First-principles data

[r²SCAN+rVV10] unsupported (001) nanosheet comprising 6 cationic layers of orthorhombic Pca21-HfO₂, Ps ∥ c, 1×2, 2 OH⁻ added on the face the polarization points toward and 2 H⁺ on the opposite face, 1 Ta for Hf with 1 N for O per 52 Å² cell, dopants in the first cation layer at the face the polarization points away from (remark: not checked against measurements): shortest interatomic distance between Ta and N = 3.88 Å, average change in bond vectors far from the dopants = 0.00 Å